Relaxed structures from a DFT study of interstitial Cl near the interface of amorphous Al2O3 on amorphous InGa3Zn2O8

They can include metastable forms and reference structures, such as a clean host or a free molecule. Learned potentials proposed many of the starting structures, and made any amorphous part.

A periodic cell (Al104ClGa60In20O316Zn40, net moment 1 μB), relaxed in HSE06:
541
Lattice="11 11 0 -11 11 0 0 0 25.3497" pbc="T T T"
Ga -2.716 14.646 0.12
Ga -2.608 3.976 0.2
O -3.164 9.354 0.198
In 2.538 3.912 0.334
O 7.908 9.314 0.279
O 0.326 9.979 0.306
In 2.524 14.914 0.294
O -0.947 15.129 0.312
O 0.319 20.916 0.298
Zn -3.783 11.207 0.458
O -5.358 7.159 0.695
Zn 7.57 11.274 0.708
Zn -7.37 11.774 0.67
Zn 3.562 11.762 0.687
O 5.663 7.145 0.754
Ga 3.473 7.318 0.949
Ga -1.42 9.123 0.919
Ga -5.433 16.185 0.922
Ga 5.552 16.219 0.943
Ga 3.453 18.305 1.006
Ga -1.382 20.085 1.035
O -2.059 5.54 1.103
O 3.707 5.459 1.063
O 1.536 7.713 1.139
O -5.358 14.189 1.093
In -0.03 6.214 1.213
O 5.779 14.195 1.177
O 3.701 16.441 1.167
In 0.049 17.182 1.252
O 1.565 18.765 1.251
Cl -2.619 17.018 1.407
O -1.988 2.902 1.566
Zn -0.022 2.93 1.615
O 0.001 12.309 1.572
O -8.107 13.348 1.635
O 0.331 1.037 1.693
O 2.902 13.38 1.67
O -7.626 10.22 1.765
O 3.288 10.203 1.775
Zn 1.498 9.596 1.874
Zn -9.47 9.812 1.859
O -2.78 14.081 1.92
Zn -0.638 14.091 2.055
O -1.972 10.465 2.167
O 8.991 10.581 2.192
O 6.274 11.402 2.169
O -4.591 11.468 2.193
O -1.092 7.803 2.309
O 0.691 4.545 2.368
Ga -4.593 13.258 2.496
O -0.964 18.906 2.488
Ga 6.054 13.144 2.607
O 0.443 15.625 2.603
O 3.971 7.827 2.695
O -7.002 7.869 2.735
O -4.968 5.526 2.776
Zn -2.667 6.431 2.759
O -5.038 16.427 2.829
Ga -0.68 11.404 3.046
O -3.705 8.033 3.104
Ga 10.317 11.471 3.122
Ga 5.657 7.266 3.218
Zn -2.259 3.688 3.263
Ga -5.332 7.316 3.273
O 7.224 8.156 3.255
Zn -3.164 15.422 3.325
In -3.646 10.057 3.446
Ga -8.054 13.116 3.432
O 0.418 9.89 3.53
Ga -7.065 9.984 3.476
Ga 3.841 10.04 3.493
In 7.242 10.164 3.536
Ga 2.794 13.143 3.458
O 0.524 21.036 3.625
O -6.261 13.62 3.769
O 4.654 13.586 3.85
O 0.983 6.802 3.904
Ga -0.277 8.129 3.94
O 7.303 13.474 3.916
Zn -6.324 15.581 3.938
Zn 4.796 15.621 3.891
Zn -2.352 18.154 3.979
Ga 0.026 19.287 4
Ga 1.262 4.887 4.086
O 2.799 11.482 4.141
O 1.132 17.876 4.096
Zn 2.846 7.223 4.248
O -8.001 11.476 4.165
O -0.931 12.843 4.197
O -3.813 13.588 4.173
Ga 1.278 15.96 4.189
O -0.981 1.918 4.274
O -2.277 5.257 4.294
O -5.492 9.832 4.398
Zn 3.002 18.203 4.368
O 1.826 3.024 4.544
O 5.381 9.964 4.457
O 1.746 14.053 4.619
O 3.084 5.302 4.703
O 3.16 16.235 4.72
O -2.426 16.436 4.707
O -7.952 9.036 5.018
O 2.946 9.02 4.968
O -2.382 10.751 4.978
O 8.634 10.756 4.99
O -5.854 7.263 5.119
O 5.104 7.318 5.076
Zn 1.557 10.415 5.106
Zn -9.249 10.515 5.182
Ga -2.597 12.617 5.198
Ga 8.324 12.594 5.219
O -1.114 19.057 5.449
Ga -5.397 13.516 5.479
O -0.958 8.069 5.612
Ga 5.468 13.508 5.563
O 5.926 15.301 5.612
O -5.128 15.36 5.673
O 0.547 4.73 5.83
Zn -0.209 13.939 5.784
Zn -0.282 2.962 5.88
Ga 4.585 8.921 5.947
O 0.552 15.767 5.918
Ga -6.29 8.923 5.966
O 6.654 12.238 6.128
In -3.174 5.02 6.191
O -4.232 12.294 6.288
Zn 4.787 5.959 6.351
Zn 4.83 16.899 6.405
O -2.227 2.908 6.506
In 2.494 3.859 6.486
O -2.084 13.877 6.523
Zn -0.235 6.375 6.574
In 2.454 14.903 6.58
In -3.271 15.968 6.568
Zn -0.274 17.373 6.65
In -1.892 9.602 6.689
In 9.132 9.636 6.712
O 0.558 10.337 6.695
O -6.875 13.471 6.689
O 0.616 21.308 6.68
O 4.061 13.488 6.76
O -6.405 10.501 7.004
O 4.52 10.502 7.002
O -3.923 9.187 7.211
O 7.111 9.25 7.252
Ga 6.291 10.872 7.344
O 0.98 2.497 7.444
Ga -4.633 10.866 7.403
O -1.803 5.768 7.456
O 1.329 7.111 7.484
O 0.989 13.489 7.47
O 1.351 18.113 7.457
O -1.8 16.896 7.642
O 3.644 5.133 7.719
O -4.677 6.045 7.654
O -4.763 17.163 7.66
O -6.758 8.093 7.761
O 4.19 8.116 7.764
Ga 0.842 8.796 7.778
Zn -9.515 11.621 7.822
Zn 1.505 11.615 7.791
O 3.664 16.133 7.759
Ga 0.911 19.797 7.8
O -2.164 11.227 8.132
O 8.939 11.308 8.107
Ga -6.512 12.95 8.402
In -2.962 13.183 8.403
O -0.862 19.815 8.401
O -0.898 8.857 8.466
Ga 4.458 12.947 8.465
In 8.05 13.243 8.474
Zn 2.877 6.748 8.688
Ga -7.1 9.829 8.656
Ga 3.845 9.834 8.67
O 6.142 12.185 8.703
O -3.886 15.04 8.692
Zn 2.909 17.75 8.694
In -4.814 7.848 8.787
In 6.154 7.902 8.815
O -4.871 12.161 8.78
O -8.927 9.586 8.923
O 2.012 9.603 8.895
O -7.823 11.792 8.887
O 3.161 11.778 8.921
Ga -5.636 15.891 8.851
Ga 5.448 15.863 8.94
O -3.876 4.013 9.06
Ga 0.388 2.782 9.215
Zn -2.219 5.157 9.219
Ga 0.35 13.755 9.219
Zn -2.133 16.077 9.326
O -1.342 3.239 9.515
O -1.392 14.205 9.532
O -6.477 14.331 9.632
O 0.298 0.914 9.715
O -5.523 9.69 9.667
O 5.44 9.734 9.664
O 0.238 11.902 9.727
O 4.492 14.327 9.666
O 1.639 3.978 9.842
Ga -1.412 10.946 9.828
Ga 9.624 11.002 9.823
O 1.595 14.972 9.843
Ga -1.517 18.912 9.849
Ga -1.49 7.92 9.919
O -6.133 6.325 9.973
O 4.841 6.327 9.96
O -3.209 7.323 9.976
O -3.243 18.393 10.004
O -0.926 6.246 10.359
Zn -9.002 11.12 10.398
Zn 1.918 11.088 10.387
O -0.964 17.276 10.463
O 2.106 6.955 10.634
Zn -4.717 11.242 10.603
Zn 6.298 11.267 10.568
O -2.784 11.994 10.612
O 8.223 12.035 10.58
O 2.104 17.953 10.611
Ga 3.116 3.359 10.818
Ga 3.076 14.364 10.83
O -1.181 20.485 10.935
O -1.186 9.473 11.005
In 0.757 5.437 11.169
In 0.755 16.436 11.175
O 2.963 9.819 11.349
O -8.011 9.827 11.379
O 2.445 12.778 11.546
O -8.532 12.79 11.566
In -1.858 2.627 11.66
Zn -3.152 6.328 11.747
In -1.857 13.56 11.693
Zn -3.135 17.335 11.741
Ga 4.446 6.372 11.764
Ga 4.452 17.375 11.776
Ga 2.204 8.296 11.926
Ga 2.213 19.296 11.902
O -0.027 3.581 11.979
O 3.573 4.675 12.041
O -0.043 14.554 11.991
O 3.554 15.682 12.043
O -5.681 12.013 12.111
O 5.33 12.032 12.075
O -2.821 15.44 12.115
O -2.799 4.467 12.156
O -4.914 6.914 12.425
O 6.085 6.898 12.419
Zn 3.703 11.144 12.542
Zn -7.3 11.124 12.618
O -0.685 1.136 12.819
Ga 1.106 1.558 12.85
Ga 1.102 12.541 12.846
Ga -1.137 20.087 12.78
Ga -1.135 9.098 12.864
O -0.679 12.085 12.855
O 3.509 7.47 12.989
O -2.494 7.847 12.976
O 0.641 8.331 13.022
O 3.494 18.463 12.989
O -2.503 18.857 12.954
O 0.632 19.313 12.975
O 0.631 5.658 13.291
O 0.67 16.626 13.279
Ga -4.797 12.85 13.443
Ga 6.192 12.866 13.425
Ga 6.739 8.239 13.54
O 2.006 11.075 13.541
Ga -4.25 8.239 13.564
O -9.031 11.073 13.561
O -2.954 13.106 13.631
O 8.035 13.116 13.62
Al 0.06 4.069 13.698
O -4.993 14.66 13.694
O 5.994 14.672 13.685
Al 0.08 15.048 13.711
Al -3.178 4.095 13.84
Zn 4.136 4.143 13.774
O -4.433 10.03 13.812
O 6.554 10.029 13.785
Al -3.169 15.088 13.822
Zn 4.118 15.146 13.778
O 1.292 2.876 14.082
O 1.319 13.854 14.072
Al 0.715 7.058 14.298
O 9.716 10.039 14.35
Al 0.723 18.044 14.254
O -1.276 10.021 14.449
O -1.452 4.038 14.599
Ga -1.541 11.938 14.605
Ga 9.445 11.963 14.56
O -1.446 15.038 14.588
O -3.493 5.605 14.801
Al -7.252 7.496 14.847
Al 3.763 7.491 14.836
O -3.483 16.595 14.795
O 4.235 5.703 15.03
O 4.216 16.704 15.028
O -5.213 7.606 15.104
O 5.805 7.606 15.104
O -7.624 9.299 15.1
O 3.402 9.295 15.097
O -5.466 12.352 15.141
O 5.534 12.357 15.128
Al -8.992 10.463 15.201
Al 2.046 10.475 15.172
O 2.115 6.779 15.271
Al -4.508 10.833 15.35
Al 6.494 10.836 15.319
O 2.094 17.787 15.269
O -0.671 18.27 15.266
O -0.652 7.282 15.35
O 3.321 3.43 15.498
O 3.316 14.43 15.512
Al -5.111 5.786 15.636
Al -5.095 16.78 15.636
Al -2.217 6.493 15.747
Al -2.212 17.48 15.742
Al -1.045 19.989 15.805
O -0.457 1.909 15.875
Al 1.448 2.519 15.854
Al 2.582 5.119 15.886
O -2.911 11.364 15.926
O 8.096 11.355 15.901
O -0.425 12.91 15.881
Al 1.481 13.516 15.851
Al 2.56 16.125 15.886
Al -1.022 8.998 15.96
O 0.71 9.66 16.044
O -8.722 11.97 16.049
O 0.88 4.284 16.127
O -2.708 8.216 16.095
O 2.328 11.967 16.055
O 0.864 15.279 16.083
O -2.686 19.222 16.088
O 0.639 20.645 16.061
Al -6.186 13.693 16.176
Al 4.817 13.696 16.177
Al -1.141 3.564 16.397
Al -1.102 14.574 16.393
O -5.246 9.789 16.536
O 5.781 9.796 16.523
O -5.138 15.115 16.498
O 5.855 15.12 16.484
Al -4.38 8.204 16.744
Al 6.639 8.211 16.739
Al 4.115 9.355 16.737
Al -6.914 9.351 16.756
O -2.851 2.856 16.945
O -1.962 5.173 16.93
O -2.817 13.862 16.936
O -1.939 16.177 16.937
O -6.917 7.634 16.985
O 4.109 7.644 17.003
O -4.257 6.364 17.179
O -4.224 17.365 17.171
Al -3.621 4.407 17.36
Al -3.6 15.393 17.358
Al -2.946 12.21 17.491
Al 8.055 12.193 17.474
O 2.709 5.309 17.624
O -8.123 10.183 17.594
O 2.953 10.196 17.632
O -6.651 12.911 17.641
O 2.694 16.309 17.62
O 4.398 12.937 17.67
O 1.598 2.528 17.811
Al 1.201 9.627 17.777
O 1.632 13.542 17.809
Al 1.131 20.592 17.814
Al -8.291 12.006 17.916
Al 2.769 12.024 17.926
Al 2.941 6.984 18.142
O -0.728 9.125 18.101
O -0.633 3.457 18.222
Al 1.244 4.346 18.217
O 1.478 7.958 18.22
O -0.602 14.469 18.236
Al 2.946 17.976 18.157
O -4.38 11.608 18.326
O 6.632 11.594 18.337
Al 1.271 15.35 18.274
O 1.487 18.94 18.282
O -0.698 20.091 18.254
O -4.07 8.514 18.467
O 6.935 8.523 18.465
O -1.528 11.833 18.477
O 9.436 11.804 18.504
Al -0.007 1.803 18.574
O 0.195 5.736 18.569
O -10.05 11.199 18.612
O 0.994 11.211 18.605
Al 0.03 12.818 18.577
O 0.208 16.738 18.607
Al -3.659 6.821 18.936
Al -0.163 7.435 18.949
Al -3.668 17.822 18.934
Al -1.447 5.055 18.961
Al -1.43 16.06 18.966
Al -0.167 18.429 19.032
O -3.4 4.766 19.079
O -1.917 6.861 19.083
O -3.403 15.714 19.087
O -1.934 17.834 19.117
Al -5.825 12.505 19.172
Al 5.232 12.531 19.212
Al -1.44 10.271 19.339
Al -4.557 10.012 19.394
Al 6.478 10.046 19.395
Al 9.547 10.249 19.396
O -6.247 9.309 19.555
O -7.569 11.894 19.644
O 4.829 9.339 19.659
O 3.504 11.909 19.67
O 3.533 6.823 19.772
O 3.597 17.783 19.76
O 1.935 4.26 20.013
O 6.019 6.394 20.044
O 1.994 15.252 20.03
O -4.93 6.423 20.101
O -5.037 13.835 20.123
O 6.072 13.884 20.123
O -2.944 10.119 20.192
O 0.524 1.883 20.285
O 8.046 10.046 20.257
O 0.579 12.907 20.292
Al -9.941 11.141 20.503
Al 1.104 11.149 20.485
Al -4.836 15.637 20.458
Al 6.241 15.68 20.512
Al -6.009 7.822 20.592
Al 4.996 7.802 20.622
O -8.844 9.716 20.602
O 2.211 9.728 20.592
Al -7.15 10.424 20.644
O -5.306 11.363 20.56
O 5.808 11.44 20.631
O -1.144 4.71 20.693
O 0.284 7.498 20.664
Al 3.888 10.451 20.691
O -1.131 15.727 20.724
Al 2.993 5.492 20.767
O -0.455 10.336 20.766
Al 3.058 16.48 20.788
O 0.235 18.445 20.764
O -0.493 21.333 20.832
Al 1.382 3.057 21.195
Al 1.443 14.066 21.247
O 4.424 4.6 21.338
O 4.482 15.576 21.363
Al 0.135 5.834 21.535
Al 1.832 8.14 21.524
O -4.653 8.64 21.481
Al -4.423 12.637 21.458
Al 6.669 12.791 21.468
O 6.359 8.503 21.608
Al 0.213 16.767 21.632
Al 1.815 19.136 21.557
O -2.73 13.149 21.661
Al -2.212 14.901 21.822
O 1.897 6.252 21.909
O -7.292 8.245 21.867
O 3.703 8.183 21.886
Al 7.709 9.496 21.915
Al -3.304 9.612 21.856
O -3.758 15.806 21.935
O 1.982 17.295 21.903
O -3.719 4.842 22.019
O 8.347 13.296 21.974
Al -2.058 4.141 22.121
O -8.248 13.427 22.178
O 2.827 13.414 22.206
O -9.91 11.368 22.305
O 1.133 11.372 22.276
O 0.523 4.004 22.37
O 0.694 15.099 22.407
O -7.023 10.935 22.47
O 4.015 10.895 22.513
Al -0.28 10.191 22.578
Al -6.802 14.356 22.564
Al 4.251 14.366 22.631
Al -0.28 21.147 22.627
O -1.823 9.094 22.702
O -1.791 19.992 22.748
O -1.061 6.074 22.806
O -3.911 11.104 22.754
O -5.313 13.425 22.793
O 5.734 13.423 22.835
O 7.204 11.036 22.865
O 0.906 8.831 23.029
Al -8.441 11.833 23.025
Al 2.59 11.832 23.038
O -0.83 16.962 23.097
O 0.904 19.797 23.087
Al -4.326 5.753 23.417
O -5.89 6.394 23.394
Al -2.257 12.647 23.36
O -1.686 14.414 23.448
Al -4.301 16.727 23.367
O 5.136 6.378 23.458
Al -1.65 7.513 23.529
Al -6.721 7.888 23.466
Al 4.347 7.904 23.471
Al -5.559 10.761 23.461
Al 8.514 12.297 23.462
Al 5.478 10.779 23.552
Al -1.578 18.443 23.623
O -0.946 11.52 23.827
O -1.68 3.789 23.912
O 10.027 11.448 23.887
Al 0.082 4.013 24.032
O -3.324 7.11 23.984
Al -0.087 15.324 24.012
O -3.283 18.058 23.983
O -5.534 9.116 24.105
O 5.532 9.109 24.161
O -6.934 14.444 24.321
O 4.146 14.483 24.386
O 3.006 8.062 24.624
O -8.014 8.013 24.658
O -8.81 11.599 24.697
O 2.119 11.72 24.703
Al -5.277 13.617 24.672
O -4.269 15.501 24.714
O -4.285 4.581 24.811
Al 1.147 8.433 24.765
O -3.355 12.934 24.789
Al 5.785 13.573 24.752
O 0.643 13.708 24.804
Al 1.163 19.384 24.832
O -5.718 11.817 24.896
O 5.149 11.858 24.904
O 7.584 12.864 24.861
O 0.565 2.623 25.015
O 0.967 5.175 25.002
O -0.659 7.791 24.987
Al -4.343 8.155 25.015
O 1.159 16.318 24.99
Al 6.725 8.125 25.07
O -0.64 18.714 25.115
Al 0.455 0.776 25.197
Al 0.379 11.852 25.195
